DFT results

formula	system	theory	remark	isotropic component of the aluminum-27 hyperfine interaction [MHz]	b(²⁷Al) = (A∥ − A_iso)/2 [MHz]
wurtzite AlN	point defect Ag_Al, charge -1, spin 1/2, about C3v symmetry, nucleus: Al with 4 N at 1.89 to 1.91 Å, 7.09 Å from the atom with the most spin	PBEsol on HSE06 geometries	the isotropic part lacks core polarization	8.86	1.26
corundum (Al2O3)	point defect Ru_i, charge -1, spin 1/2, about C1 symmetry, nucleus: Al with 6 O at 1.86 to 2.05 Å, 2.88 Å from the atom with the most spin	PBEsol on HSE06 geometries	this charge is never the stable one; the isotropic part lacks core polarization	-5.69	1.39